Computed values

HexSH adsorbed on W(110), with half a layer of O in threefold hollows (2×1) (coverage 0.88 per nm², reacted: split into C6H13S (on W) and H (on W), 1 S-H bond opened) was studied in r2SCAN+rVV10 (remark: not checked against measurements; other products may be lower), where its reactive adsorption energy E$_{ads}$ vs. gas-phase adsorbate (more negative = stronger binding) equals -2.98 eV. Within r2SCAN+rVV10, Si$_{2}$Cl$_{6}$ on clean Si(100)-p(2×2) with buckled dimers (coverage 0.85 per nm², reacted: split into Si2Cl5 (on Si) and Cl (on Si), 1 Si-Cl bond opened) (remark: this method missed its lab check; other products may be lower) is found to have a reactive adsorption energy E$_{ads}$ vs. gas-phase adsorbate (more negative = stronger binding) of -2.78 eV. Within ωB97M-V//r2SCAN+rVV10, MoO$_{2}$Cl$_{2}$ on an initially clean (10-10) surface of GaN (coverage 1.01 per nm², reacted: split into MoO2Cl (on Ga and N) and Cl (on Ga), 1 Mo-Cl bond opened) (remark: not checked against measurements; other products may be lower) is found to have a reactive adsorption energy E$_{ads}$ vs. gas-phase adsorbate (more negative = stronger binding) of -3.61 eV. Within rev-vdW-DF2, AlH3(NEtMe2) adsorbed on bare Cu(111) (coverage 1.14 per nm², reacted: split into AlC4H13N (on Cu) and H (on Cu), 1 Al-H bond opened) (remark: the same calculation in r2SCAN+rVV10 missed its lab check; other products may be lower) is found to have a reactive adsorption energy E$_{ads}$ vs. gas-phase adsorbate (more negative = stronger binding) of -1.68 eV. H$_{2}$S/m-HfO$_{2}$(-111) (clean surface) (coverage 0.76 per nm², reacted: split into SH (on Hf) and H (on O), 1 S-H bond opened) was studied in r2SCAN+rVV10 (remark: not checked against measurements; other products may be lower), where its reactive adsorption energy E$_{ads}$ vs. gas-phase adsorbate (more negative = stronger binding) equals -1.61 eV. MeCHO adsorbed on hydroxylated anatase TiO2(001), with 4.7 terminal OH per nm² (coverage 0.78 per nm², reacted: C2H5O2 (with OH from the surface, on Ti)) was studied in r2SCAN+rVV10 (remark: not checked against measurements; the real surface's reconstruction is left out; other products may be lower), where its reactive adsorption energy E$_{ads}$ vs. gas-phase adsorbate (more negative = stronger binding) equals -0.92 eV. Within rev-vdW-DF2, Cl2 adsorbed on bare NiAl(110) (coverage 1.08 per nm², reacted: split into 2 × Cl (on Al and Ni), 1 Cl-Cl bond opened) (remark: the same calculation in r2SCAN+rVV10 missed its lab check) is found to have a reactive adsorption energy E$_{ads}$ vs. gas-phase adsorbate (more negative = stronger binding) of -3.91 eV. Within RPBE-D3//r2SCAN+rVV10, H2O2 adsorbed on bare β-Ga2O3(010) (coverage 0.73 per nm², reacted: split into O2 (on Ga) and 2 × H (on O), 2 O-H bonds opened) (remark: the surface is metastable, as it has a lower form; other products may be lower) is found to have a reactive adsorption energy E$_{ads}$ vs. gas-phase adsorbate (more negative = stronger binding) of -2.80 eV. Cl$_{2}$ on Ru(0001) bearing a (2×2) quarter layer of O at hcp sites (coverage 0.99 per nm², reacted: split into 2 × Cl (on Ru), 1 Cl-Cl bond opened) was studied in rev-vdW-DF2 (remark: not checked against measurements; other products may be lower), where its reactive adsorption energy E$_{ads}$ vs. gas-phase adsorbate (more negative = stronger binding) equals -4.12 eV. F2 adsorbed on bare TiN(100) (coverage 0.86 per nm², reacted: split into 2 × F (on Ti), 1 F-F bond opened) was studied in RPBE (remark: the same calculation in r2SCAN+rVV10 missed its lab check), where its reactive adsorption energy E$_{ads}$ vs. gas-phase adsorbate (more negative = stronger binding) equals -8.14 eV. HCOOH adsorbed on hydroxylated wurtzite ZnO(10-10), with 3.0 terminal OH, 3.0 bridging OH and 3.0 H$_{2}$O per nm² (coverage 0.75 per nm², reacted: split into CHO2 (on Zn) and H (on O), 1 O-H bond opened) was studied in r2SCAN+rVV10 (remark: not checked against measurements; other products may be lower), where its reactive adsorption energy E$_{ads}$ vs. gas-phase adsorbate (more negative = stronger binding) equals -1.16 eV. Within r2SCAN+rVV10, PH$_{3}$ on an otherwise clean Ir(111) surface (coverage 0.98 per nm², reacted: split into PH2 (on Ir) and H (on Ir), 1 P-H bond opened) (remark: this method missed its lab check; other products may be lower) is found to have a reactive adsorption energy E$_{ads}$ vs. gas-phase adsorbate (more negative = stronger binding) of -2.79 eV. GaEt3 adsorbed on bare Rh(111) (coverage 1.01 per nm², reacted: split into GaC2H5 (on Rh) and 2 × C2H5 (on Rh), 2 Ga-C bonds opened) was studied in rev-vdW-DF2 (remark: the same calculation in r2SCAN+rVV10 missed its lab check; other products may be lower), where its reactive adsorption energy E$_{ads}$ vs. gas-phase adsorbate (more negative = stronger binding) equals -2.98 eV. Within HSE06-D3//r2SCAN+rVV10, SiH2 adsorbed on α-cristobalite SiO2(101) with 4.9 single silanols per nm² (coverage 0.61 per nm², reacted: SiOH3 (with OH from the surface, on Si)) (remark: the same calculation in r2SCAN+rVV10 missed its lab check; other products may be lower) is found to have a reactive adsorption energy E$_{ads}$ vs. gas-phase adsorbate (more negative = stronger binding) of -2.60 eV. Within rev-vdW-DF2//r2SCAN+rVV10, NO adsorbed on bare Si0.5Ge0.5(100), with buckled dimers (p(2×2)) (coverage 0.82 per nm², reacted: split into N (on Ge and Si) and O (on Ge and Si), 1 N-O bond opened) (remark: the same calculation in r2SCAN+rVV10 missed its lab check; one random arrangement of the alloy; other products may be lower) is found to have a reactive adsorption energy E$_{ads}$ vs. gas-phase adsorbate (more negative = stronger binding) of -3.98 eV. Within ωB97M-V//r2SCAN+rVV10, InMe3 adsorbed on Ge(100)-(2×1), with one H on each dimer atom (coverage 0.78 per nm², reacted: split into InC2H6 (on Ge) and CH3 (on Ge), 1 In-C bond opened) (remark: not checked against measurements; other products may be lower) is found to have a reactive adsorption energy E$_{ads}$ vs. gas-phase adsorbate (more negative = stronger binding) of -0.93 eV. Within rev-vdW-DF2//r2SCAN+rVV10, TiCl$_{4}$ adsorbed on fluorinated α-Al$_{2}$O$_{3}$(1-102) with 8.2 terminal F and 8.2 bridging F per nm² (coverage 0.82 per nm², reacted: split into TiCl3 (on F) and Cl (on Al), 1 Ti-Cl bond opened) (remark: not checked against measurements; the surface is metastable, as it has a lower form; other products may be lower) is found to have a reactive adsorption energy E$_{ads}$ vs. gas-phase adsorbate (more negative = stronger binding) of -2.04 eV. Within r2SCAN+rVV10, H$_{2}$O$_{2}$ on an initially clean (10-10) surface of AlN (coverage 1.08 per nm², reacted: split into O2 (on Al) and 2 × H (on N), 2 O-H bonds opened) (remark: not checked against measurements; other products may be lower) is found to have a reactive adsorption energy E$_{ads}$ vs. gas-phase adsorbate (more negative = stronger binding) of -4.39 eV. CF$_{2}$ on an amorphous Si$_{2}$N$_{2}$O substrate functionalized with NH$_{2}$ (1.7/nm²), OH (3.4/nm²) and NH (3.4/nm²) (coverage 0.85 per nm², reacted: its C on 1 N and 1 Si, inserted into a surface bond, and in the surface 1 Si-N bond opened) was studied in ωB97M-V//r2SCAN+rVV10 (remark: not checked against measurements; one small patch, and a learned potential made the glass; the surface is metastable, as it has a lower form; other products may be lower), where its reactive adsorption energy E$_{ads}$ vs. gas-phase adsorbate (more negative = stronger binding) equals -2.26 eV. Within rev-vdW-DF2, W(CO)$_{6}$ on an otherwise clean Ta(110) surface (coverage 0.81 per nm², reacted: split into WC5O5 (on Ta) and CO (on Ta), 1 W-C bond opened) (remark: the same calculation in r2SCAN+rVV10 missed its lab check; other products may be lower) is found to have a reactive adsorption energy E$_{ads}$ vs. gas-phase adsorbate (more negative = stronger binding) of -8.26 eV. B$_{2}$H$_{6}$ on an initially clean (110) surface of RuAl (coverage 1.00 per nm², reacted: split into B2H4 (on Ru) and 2 × H (on Ru), 3 B-H bonds opened) was studied in r2SCAN+rVV10 (remark: this method missed its lab check; other products may be lower), where its reactive adsorption energy E$_{ads}$ vs. gas-phase adsorbate (more negative = stronger binding) equals -3.38 eV. Within vdW-DF2, BCl$_{3}$ on clean CoSi$_{2}$(111) with a Si-Co-Si trilayer termination (coverage 0.91 per nm², reacted: split into BCl2 (on Co and Si) and Cl (on Co and Si), 1 B-Cl bond opened) (remark: not checked against measurements; other products may be lower) is found to have a reactive adsorption energy E$_{ads}$ vs. gas-phase adsorbate (more negative = stronger binding) of -0.22 eV. N adatom on freestanding monolayer WS$_{2}$ (coverage 0.72 per nm², reacted: NS (with S from the surface, on W)) was studied in RPBE-D3//r2SCAN+rVV10 (remark: not checked against measurements; other products may be lower), where its reactive adsorption energy E$_{ads}$ vs. gas-phase adsorbate (more negative = stronger binding) equals -2.85 eV. Within rev-vdW-DF2//r2SCAN+rVV10, WF$_{6}$/m-ZrO$_{2}$(-111) (clean surface) (coverage 0.75 per nm², reacted: split into WF5 (on O and Zr) and F (on Zr), 1 W-F bond opened) (remark: not checked against measurements; other products may be lower) is found to have a reactive adsorption energy E$_{ads}$ vs. gas-phase adsorbate (more negative = stronger binding) of -2.20 eV. Within HSE06-D3//r2SCAN+rVV10, HCl adsorbed on bare tetragonal SrTiO$_{3}$(001) with SrO termination (coverage 0.83 per nm², reacted: split into Cl (on Sr) and H (on O), 1 Cl-H bond opened) (remark: not checked against measurements; the real surface's reconstruction is left out; other products may be lower) is found to have a reactive adsorption energy E$_{ads}$ vs. gas-phase adsorbate (more negative = stronger binding) of -2.83 eV. HCl on an initially clean (100) surface of MgO (coverage 0.71 per nm², reacted: split into Cl (on Mg) and H (on O), 1 Cl-H bond opened) was studied in HSE06-D3//r2SCAN+rVV10 (remark: not checked against measurements), where its reactive adsorption energy E$_{ads}$ vs. gas-phase adsorbate (more negative = stronger binding) equals -1.49 eV. Within vdW-DF2, GaMe3 adsorbed on bare Co(0001) (coverage 1.19 per nm², reacted: split into GaCH3 (on Co) and 2 × CH3 (on Co), 2 Ga-C bonds opened) (remark: the same calculation in r2SCAN+rVV10 missed its lab check; other products may be lower) is found to have a reactive adsorption energy E$_{ads}$ vs. gas-phase adsorbate (more negative = stronger binding) of -0.97 eV.